Calculated properties

We ran r2SCAN meta-GGA on Ta4FeCo3Ge4 [P-43m] and found that its calculated density is 11.29 g/cc, its ΔE vs. competing phases is 41 meV atom⁻¹, its cohesive energy of the solid is 5.90 eV/atom and its density of states at the Fermi level is 0.14 per eV per atom.
We ran r²SCAN+rVV10 on Mg3Al2Si3N8 [P2_1] and found that its computed band gap is 3.92 eV.
We ran r2SCAN meta-GGA on V_O (q = 0) in KWO3 [Pm-3m] (O-rich) and found that its energy of formation is 6.64 eV.
When Ba2Ge3Si [R32] is calculated with HSE06 hybrid DFT, the computed Eg (direct) is 0.47 eV.
When GeSi5C6 [P31m] is calculated with r²SCAN+rVV10, the average volume per atom is 10.6 Å3/atom.
We ran GGA-PBEsol on AlNbTe2 [P-3m1] and found that its calculated density is 6.81 g/cc, its ΔE vs. competing phases is 361 meV atom⁻¹ and its density of states at the Fermi level is 0.30 per eV per atom.
When CuZn2BS4 [I-42m] is calculated with HSE06 hybrid DFT, the net magnetic moment μ is 0.00 Bohr magnetons per atom.
We ran HSE06 hybrid DFT on Pd2Ta5Mo2N6 [P63/mmc] and found that its computed band gap is 0.00 eV.
We ran r2SCAN meta-GGA on Cs8Zr3Ti12TaAsO35 [P1] and found that its calculated density is 4.18 g/cc, its ΔE vs. competing phases is 25 meV atom⁻¹ and its cohesive energy of the solid is 6.20 eV/atom.
When the (3 1 0) facet of CuAg3Au2 [C2/m] is calculated with r2SCAN meta-GGA, the WF is 4.67 eV.
When Zn4Be3H4Te5 [P1] is calculated with r²SCAN+rVV10, the calculated density is 4.84 g/cc and the cohesive energy of the solid is 2.86 eV/atom.
When HfCl4 [P2/c] is calculated with G0W0 with spin-orbit coupling, the computed band gap is 6.63 eV.
We ran r2SCAN meta-GGA on the (0001) facet of KTh2Te2Se [P-3m1] and found that its WF is 1.52 eV.
When Cs3VMo2(SO4)6 [P-3] (gap: HSE06, wavelength: 589, thickness: 500) is calculated with r²SCAN+U, the computed Kane energy EP of the lowest direct interband transition is 0.00 eV.
When the (1 0 0) facet of RbSc3O5 [C2/m] is calculated with r²SCAN+rVV10, the ionization energy is 4.71 eV.
When In4SbAsP2 [I-42m] is calculated with DD-r²SCANH with spin-orbit coupling, the computed band gap is 0.61 eV.
We ran r2SCAN meta-GGA on Zn19S18 [P-4m2] and found that its computed band gap is 2.25 eV.
When H_i in CaMgZnAs2 [P3m1] is calculated with the study of a defect (r²SCAN, against HSE06's band edges), the defect formation enthalpy at mid-gap EF under the growth conditions most favourable to the defect is 1.86 eV.
When the (10-10) surface of Sc4AlN3 [P63/mmc] is calculated with r2SCAN meta-GGA, the WF is 2.99 eV.
We ran r²SCANh on Ca7Zn8PdO16 [Pmn2_1] and found that its average volume per atom is 11.9 Å3/atom.
When Ba2CoSbO6 [Amm2] is calculated with r²SCAN+U, the average volume per atom is 13.8 Å3/atom.
When Ba2FeS4 [P2_1/m] is calculated with r²SCAN+rVV10, the average volume per atom is 25.4 Å3/atom.
We ran r²SCAN+rVV10 on Cs2NaTlF6 [Fm-3m] and found that its G-modulus is 23 GPa and its E-modulus is 59 GPa.
When the (1 0 1) facet of ZnGa2SiP4 [I-42m] is calculated with r2SCAN meta-GGA, the γ_surf is 1.17 J m-2.